Calculated properties

Ce-alloyed polar Pca2₁ ZrO$_{2}$ with Ce on 6.25% of cation sites, clamped to the polar phase's (001) plane at -3% biaxial strain, in its own lowest orientation, one quasi-random Zr30Ce2O64 cell; LDA (remark: not checked against measurements); shortest axis of the pseudocubic unit cell: 4.892 Å; median of the three pseudocubic lattice parameters: 5.072 Å; longest pseudocubic lattice constant: 5.294 Å
monoclinic (P21/c) ZrO2 with Ta on 6.25% of the cation sites and N on 3.12% of the anion sites, stress-free, one quasi-random Zr30Ta2O62N2 cell; PBEsol (remark: not checked against measurements); shortest axis of the pseudocubic unit cell: 5.120 Å; median of the three pseudocubic lattice parameters: 5.195 Å; longest pseudocubic lattice constant: 5.298 Å
Ca-doped polar orthorhombic Hf$_{0.5}$Zr$_{0.5}$O$_{2}$ (Pca2₁) with Ca on 3.12% of cation sites and charge-compensating vacancies on 1.56% of O sites, clamped to the polar phase's (111) plane at +3% biaxial strain, in its own lowest orientation, one quasi-random Zr16Hf15CaO63 cell; LDA (remark: not checked against measurements); shortest axis of the pseudocubic unit cell: 5.068 Å; median of the three pseudocubic lattice parameters: 5.077 Å; longest pseudocubic lattice constant: 5.253 Å
monoclinic (P21/c) Hf0.5Zr0.5O2 with Bi on 18.8% of the cation sites and compensating vacancies on 4.69% of the O sites, stress-free, one quasi-random Hf13Zr13Bi6O61 cell; r2SCAN+rVV10 (remark: not checked against measurements); shortest axis of the pseudocubic unit cell: 5.202 Å; median of the three pseudocubic lattice parameters: 5.231 Å; longest pseudocubic lattice constant: 5.408 Å
charge-compensated Al-doped tetragonal Hf$_{0.5}$Zr$_{0.5}$O$_{2}$ (P42/nmc) with Al on 12.5% of cation sites and vacancies on 3.12% of O sites, clamped to the polar phase's (111) plane at -2% biaxial strain, in its own lowest orientation, one quasi-random Hf14Zr14Al4O62 cell; PBEsol (remark: not checked against measurements; the tetragonal cell is distorted, and is tetragonal only on average); shortest axis of the pseudocubic unit cell: 5.016 Å; median of the three pseudocubic lattice parameters: 5.049 Å; longest pseudocubic lattice constant: 5.125 Å
tetragonal (P42/nmc) HfO2 with Ce on 3.12% of the cation sites, stress-free, one quasi-random Hf31CeO64 cell; LDA; shortest axis of the pseudocubic unit cell: 5.015 Å; median of the three pseudocubic lattice parameters: 5.015 Å; longest pseudocubic lattice constant: 5.109 Å
monoclinic P21/c HfO$_{2}$ doped with 6.25% Si on the cation sites, clamped to the polar phase's (111) plane at +3% biaxial strain, in its own lowest orientation, one quasi-random Hf30Si2O64 cell; r2SCAN+rVV10 (remark: not checked against measurements); shortest axis of the pseudocubic unit cell: 4.958 Å; median of the three pseudocubic lattice parameters: 5.164 Å; longest pseudocubic lattice constant: 5.250 Å
HfO$_{2}$ in the tetragonal P42/nmc structure with Al replacing 6.25% of the cations and F replacing 3.12% of the anions, stress-free, one quasi-random Hf30Al2O62F2 cell; r²SCAN (remark: not checked against measurements); shortest axis of the pseudocubic unit cell: 5.045 Å; median of the three pseudocubic lattice parameters: 5.058 Å; longest pseudocubic lattice constant: 5.214 Å
monoclinic P21/c Hf$_{0.5}$Zr$_{0.5}$O$_{2}$ co-doped with Y (12.5%) and Ta (12.5%) on the cation sublattice, stress-free, one quasi-random Hf12Zr12Y4Ta4O64 cell; r2SCAN+rVV10 (remark: not checked against measurements); shortest axis of the pseudocubic unit cell: 5.119 Å; median of the three pseudocubic lattice parameters: 5.230 Å; longest pseudocubic lattice constant: 5.273 Å
antipolar orthorhombic (Pbca) ZrO2 with Ga on 6.25% of the cation sites, Sc on 6.25% of the cation sites and compensating vacancies on 3.12% of the O sites, stress-free, one quasi-random Zr28Ga2Sc2O62 cell; r²SCAN (remark: not checked against measurements); shortest axis of the pseudocubic unit cell: 5.052 Å; median of the three pseudocubic lattice parameters: 5.088 Å; longest pseudocubic lattice constant: 5.224 Å
Si:ZrO$_{2}$ in the antipolar Pbca phase, 6.25 cation% Si, clamped to the polar phase's (111) plane at +2% biaxial strain, in its own lowest orientation, one quasi-random Zr30Si2O64 cell; r2SCAN+rVV10 (remark: not checked against measurements); shortest axis of the pseudocubic unit cell: 5.086 Å; median of the three pseudocubic lattice parameters: 5.113 Å; longest pseudocubic lattice constant: 5.274 Å
monoclinic P21/c HfO$_{2}$, clamped to the polar phase's (001) plane at +2% biaxial strain, in its own lowest orientation; LDA (remark: not checked against measurements); shortest axis of the pseudocubic unit cell: 5.072 Å; median of the three pseudocubic lattice parameters: 5.077 Å; longest pseudocubic lattice constant: 5.286 Å
charge-compensated Be-doped tetragonal HfO$_{2}$ (P42/nmc) with Be on 6.25% of cation sites and vacancies on 3.12% of O sites, stress-free, one quasi-random Hf30Be2O62 cell; HSE06 (remark: not checked against measurements; the tetragonal cell is distorted, and is tetragonal only on average); shortest axis of the pseudocubic unit cell: 5.069 Å; median of the three pseudocubic lattice parameters: 5.070 Å; longest pseudocubic lattice constant: 5.155 Å
Ca-doped monoclinic Hf$_{0.25}$Zr$_{0.75}$O$_{2}$ (P21/c) with Ca on 3.12% of cation sites and charge-compensating vacancies on 1.56% of O sites, stress-free, one quasi-random Zr24Hf7CaO63 cell; LDA (remark: not checked against measurements); shortest axis of the pseudocubic unit cell: 5.088 Å; median of the three pseudocubic lattice parameters: 5.174 Å; longest pseudocubic lattice constant: 5.248 Å
P21/c ZrO$_{2}$ co-doped with 3.12% Al and 3.12% Sc on the cation sublattice, charge-compensated by vacancies on 1.56% of O sites, stress-free, one quasi-random Zr30AlScO63 cell; r2SCAN+rVV10 (remark: not checked against measurements); shortest axis of the pseudocubic unit cell: 5.131 Å; median of the three pseudocubic lattice parameters: 5.211 Å; longest pseudocubic lattice constant: 5.276 Å
charge-compensated Er-doped tetragonal ZrO$_{2}$ (P42/nmc) with Er on 6.25% of cation sites and vacancies on 1.56% of O sites, clamped to the polar phase's (111) plane at 0% biaxial strain, in its own lowest orientation, one quasi-random Zr30Er2O63 cell; r2SCAN+rVV10 (remark: not checked against measurements); shortest axis of the pseudocubic unit cell: 5.093 Å; median of the three pseudocubic lattice parameters: 5.103 Å; longest pseudocubic lattice constant: 5.201 Å
monoclinic (P21/c) HfO2 with Sc on 12.5% of the cation sites and compensating vacancies on 3.12% of the O sites, clamped to the polar phase's (111) plane at +2% biaxial strain, in its own lowest orientation, one quasi-random Hf28Sc4O62 cell; PBEsol (remark: not checked against measurements); shortest axis of the pseudocubic unit cell: 4.942 Å; median of the three pseudocubic lattice parameters: 5.094 Å; longest pseudocubic lattice constant: 5.297 Å
polar orthorhombic (Pca21) ZrO2 with Ti on 6.25% of the cation sites, clamped to the polar phase's (001) plane at -1% biaxial strain, in its own lowest orientation, one quasi-random Zr30Ti2O64 cell; PBEsol (remark: not checked against measurements); shortest axis of the pseudocubic unit cell: 4.980 Å; median of the three pseudocubic lattice parameters: 5.087 Å; longest pseudocubic lattice constant: 5.196 Å
monoclinic P21/c ZrO$_{2}$ co-doped with La (12.5%) and Nb (12.5%) on the cation sublattice, stress-free, one quasi-random Zr24La4Nb4O64 cell; LDA (remark: not checked against measurements); shortest axis of the pseudocubic unit cell: 5.127 Å; median of the three pseudocubic lattice parameters: 5.238 Å; longest pseudocubic lattice constant: 5.248 Å
t-Hf$_{0.5}$Zr$_{0.5}$O$_{2}$ (space group P42/nmc) co-doped with 6.25% Al and 6.25% Y on cation sites plus 3.12% compensating V_O per O site, stress-free, one quasi-random Hf14Zr14Al2Y2O62 cell; r2SCAN+rVV10 (remark: not checked against measurements; the tetragonal cell is distorted, and is tetragonal only on average); shortest axis of the pseudocubic unit cell: 5.091 Å; median of the three pseudocubic lattice parameters: 5.098 Å; longest pseudocubic lattice constant: 5.146 Å
Sc-doped antipolar orthorhombic Pbca ZrO$_{2}$ with 6.25% Sc on the cation sites and 1.56% charge-compensating O vacancies on the O sites, clamped to the polar phase's (111) plane at +3% biaxial strain, in its own lowest orientation, one quasi-random Zr30Sc2O63 cell; LDA (remark: not checked against measurements); shortest axis of the pseudocubic unit cell: 5.058 Å; median of the three pseudocubic lattice parameters: 5.104 Å; longest pseudocubic lattice constant: 5.252 Å
tetragonal P42/nmc Hf$_{0.5}$Zr$_{0.5}$O$_{2}$ with Ga and Nb substituting 12.5% and 12.5% of the cations, respectively, stress-free, one quasi-random Hf12Zr12Ga4Nb4O64 cell; r²SCAN (remark: not checked against measurements; the tetragonal cell is distorted, and is tetragonal only on average); shortest axis of the pseudocubic unit cell: 5.028 Å; median of the three pseudocubic lattice parameters: 5.040 Å; longest pseudocubic lattice constant: 5.306 Å
t-Hf$_{0.5}$Zr$_{0.5}$O$_{2}$ (P42/nmc), clamped to the polar phase's (111) plane at 0% biaxial strain, in its own lowest orientation, one quasi-random Hf16Zr16O64 cell; LDA (remark: not checked against measurements); shortest axis of the pseudocubic unit cell: 5.016 Å; median of the three pseudocubic lattice parameters: 5.018 Å; longest pseudocubic lattice constant: 5.123 Å
charge-compensated Dy-doped tetragonal HfO$_{2}$ (P42/nmc) with Dy on 6.25% of cation sites and vacancies on 1.56% of O sites, stress-free, one quasi-random Hf30Dy2O63 cell; r²SCAN (remark: not checked against measurements; the tetragonal cell has distorted in this method); shortest axis of the pseudocubic unit cell: 5.095 Å; median of the three pseudocubic lattice parameters: 5.101 Å; longest pseudocubic lattice constant: 5.208 Å